First-principles data

r²SCAN run on ruthenium (Fm-3m), constant hydrostatic P = −2 GPa, (111)[11-2] shear, other σ_ij relaxed, stress and strain referenced to the state under P alone (remark: past the first instability in r2SCAN) finished: strain normal to the shear plane at 10.5% shear strain = 0.5 %, strain normal to the shear plane at 14% shear strain = 0.8 %, strain normal to the shear plane at 17.5% shear strain = 1.3 %, strain normal to the shear plane at 21% shear strain = 1.7 %, strain normal to the shear plane at 24.5% shear strain = 2.3 %